Relaxed structures from a DFT study of HfCp2Me2 adsorbed on Si0.5Ge0.5(100)-(2×1), with one H on each dimer atom

They can include metastable forms and reference structures, such as a clean host or a free molecule. Learned potentials proposed many of the starting structures, and made any amorphous part.

A slab (C12Ge28H40HfSi28), relaxed in r2SCAN+rVV10 with the first 32 atoms held:
109
Lattice="11.0667 0 0 0 11.0667 0 0 0 32" pbc="T T F"
H 3.598 0.842 5.015
H 9.121 0.841 5.006
H 4.704 1.916 5.021
H 10.257 1.954 5.036
H 0.807 3.582 5.037
H 6.372 3.599 5.017
H 1.93 4.685 5.029
H 7.483 4.721 5.046
H 9.133 6.326 5.044
H 3.584 6.371 5
H 4.724 7.489 5.036
H 10.237 7.505 5.044
H 0.831 9.102 5.049
H 6.342 9.119 5.042
H 1.928 10.234 5.017
H 7.467 10.225 5.018
Ge 2.767 0 5.959
Ge 8.3 0 5.959
Si 0 2.767 5.959
Ge 5.533 2.767 5.959
Ge 2.767 5.533 5.959
Si 8.3 5.533 5.959
Si 0 8.3 5.959
Si 5.533 8.3 5.959
Si 1.383 1.383 7.343
Ge 6.917 1.383 7.343
Si 4.15 4.15 7.343
Ge 9.683 4.15 7.343
Si 1.383 6.917 7.343
Si 6.917 6.917 7.343
Ge 4.15 9.683 7.343
Ge 9.683 9.683 7.343
Si 2.725 2.807 8.673
Si 0.051 5.513 8.702
Ge 5.532 5.535 8.721
Ge 2.754 8.278 8.744
Si 8.258 8.302 8.688
Si 5.549 11.045 8.714
Ge -0.001 0.043 8.761
Ge 8.333 2.74 8.788
Ge 4.117 1.382 9.982
Ge 9.665 6.899 9.984
Si 1.37 4.129 10.133
Si 6.932 4.165 10.059
Si 1.397 9.701 10.06
Si 9.716 1.396 10.228
Ge 4.164 6.92 10.225
Ge 6.903 9.662 10.168
Ge 5.533 2.774 11.359
Si 8.277 5.547 11.355
Ge 11.051 8.321 11.364
Si 2.771 11.059 11.358
Si 0.041 2.765 11.574
Ge 2.731 5.492 11.619
Si 5.537 8.304 11.648
Ge 8.339 11.052 11.628
Si 1.462 1.294 12.822
Ge 9.634 4.237 12.836
Si 4.083 9.778 12.842
Ge 6.829 1.431 12.919
Ge 4.227 4.07 12.948
Si 6.992 6.839 12.853
Ge 1.283 6.983 12.932
Si 9.774 9.603 12.91
Si 5 0.461 14.111
Ge 7.789 3.308 14.141
Si 6.083 5.056 14.097
Si 10.517 6.042 14.131
Ge 8.799 7.782 14.132
Ge 2.248 8.893 14.109
Si 0.496 10.602 14.06
Ge 3.259 2.179 14.157
H 5.376 0.053 15.496
H 5.762 5.437 15.498
H 10.844 5.617 15.522
H 0.161 11.005 15.46
H 2.834 2.524 15.593
H 8.193 2.971 15.587
H 8.38 8.154 15.561
H 2.629 8.582 15.562
H 3.403 6.144 15.758
H 5.014 8.239 15.863
C 3.136 5.985 16.793
H 6.06 7.221 16.842
C 5.398 8.095 16.88
H 1.19 7.05 16.973
H 3.669 10.538 17.043
H 6.016 8.967 17.114
C 1.978 6.477 17.436
H 4.86 4.819 17.576
C 3.899 5.28 17.748
H 1.326 9.44 17.739
C 3.412 10.157 18.02
C 2.185 9.559 18.381
Hf 3.87 7.716 18.486
C 2.024 6.064 18.792
C 3.211 5.322 18.98
C 4.26 10.131 19.148
H 5.282 10.476 19.179
H 1.274 6.265 19.541
H 5.941 6.26 19.72
C 2.276 9.166 19.742
H 3.547 4.885 19.907
C 5.372 7.136 20.047
H 6.082 7.956 20.204
C 3.557 9.529 20.214
H 1.496 8.695 20.32
H 4.95 6.892 21.028
H 3.942 9.35 21.205

A slab (C12Ge28H40HfSi28), relaxed in r2SCAN+rVV10 with the first 32 atoms held:
109
Lattice="11.0667 0 0 0 11.0667 0 0 0 32" pbc="T T F"
H 3.598 0.842 5.015
H 9.121 0.841 5.006
H 4.704 1.916 5.021
H 10.257 1.954 5.036
H 0.807 3.582 5.037
H 6.372 3.599 5.017
H 1.93 4.685 5.029
H 7.483 4.721 5.046
H 9.133 6.326 5.044
H 3.584 6.371 5
H 4.724 7.489 5.036
H 10.237 7.505 5.044
H 0.831 9.102 5.049
H 6.342 9.119 5.042
H 1.928 10.234 5.017
H 7.467 10.225 5.018
Ge 2.767 0 5.959
Ge 8.3 0 5.959
Si 0 2.767 5.959
Ge 5.533 2.767 5.959
Ge 2.767 5.533 5.959
Si 8.3 5.533 5.959
Si 0 8.3 5.959
Si 5.533 8.3 5.959
Si 1.383 1.383 7.343
Ge 6.917 1.383 7.343
Si 4.15 4.15 7.343
Ge 9.683 4.15 7.343
Si 1.383 6.917 7.343
Si 6.917 6.917 7.343
Ge 4.15 9.683 7.343
Ge 9.683 9.683 7.343
Si 2.724 2.808 8.674
Si 0.05 5.513 8.702
Ge 5.534 5.533 8.723
Ge 2.756 8.275 8.741
Si 8.258 8.303 8.688
Si 5.55 11.047 8.714
Ge 11.064 0.046 8.761
Ge 8.33 2.742 8.788
Ge 4.12 1.388 9.984
Ge 9.664 6.898 9.985
Si 1.369 4.13 10.135
Si 6.933 4.164 10.066
Si 1.398 9.699 10.051
Si 9.713 1.4 10.229
Ge 4.164 6.918 10.224
Ge 6.905 9.665 10.169
Si 2.771 11.057 11.347
Ge 5.534 2.776 11.372
Si 8.281 5.545 11.363
Ge 11.055 8.322 11.355
Si 0.035 2.769 11.576
Ge 2.731 5.491 11.62
Si 5.539 8.304 11.644
Ge 8.336 11.06 11.633
Si 1.458 1.288 12.806
Si 4.084 9.78 12.832
Ge 6.826 1.434 12.937
Ge 9.635 4.24 12.856
Si 6.992 6.839 12.853
Ge 1.28 6.983 12.926
Si 9.779 9.607 12.898
Ge 4.222 4.073 12.961
Si 4.993 0.453 14.119
Ge 3.248 2.165 14.144
Si 6.076 5.066 14.115
Si 10.525 6.05 14.146
Ge 8.806 7.789 14.119
Ge 2.252 8.891 14.096
Si 0.5 10.601 14.054
Ge 7.785 3.315 14.163
H 5.34 0.036 15.508
H 5.747 5.468 15.515
H 10.869 5.654 15.542
H 8.394 8.196 15.539
H 2.644 8.572 15.544
H 0.165 11.006 15.452
H 2.785 2.485 15.571
H 8.186 2.979 15.608
H 3.265 6.146 15.766
H 5.082 7.921 15.869
C 2.978 5.859 16.767
C 5.291 8.149 16.904
H 4.026 3.917 17.052
H 7.218 7.098 17.274
C 3.361 4.675 17.435
H 1.675 7.549 17.423
H 3.549 9.411 17.503
C 2.142 6.601 17.642
C 6.427 7.735 17.635
C 4.48 8.934 17.766
H 6.412 4.661 17.914
C 2.767 4.683 18.715
Hf 4.425 6.602 18.662
C 2.008 5.866 18.841
C 5.999 5.016 18.866
C 6.319 8.259 18.942
C 5.124 9.005 19.021
H 5.594 4.138 19.381
H 2.904 3.934 19.48
H 6.843 5.389 19.456
H 1.45 6.17 19.713
H 7.01 8.083 19.752
H 4.753 9.514 19.896
C 4.034 6.862 20.852
H 3.259 7.599 21.092
H 3.712 5.913 21.295
H 4.944 7.18 21.372
